Compound, Space group, Method, Volume [Å³ per atom]
ZrTiO4, P2/c, DFT (r2SCAN), 10.6
Ag2Bi2S3Se, #44, DFT (r2SCAN), 23.2
Cu6Zn6Zr, #71, DFT (r2SCAN), 13.4
Au11InY, #12, DFT (r2SCAN), 19.4